Q: What does r2SCAN give for Ti₂AuIn (P4/mmm)?
A: The sizes of spin moments (with spin-orbit coupling, Ti) is 0.87 μB.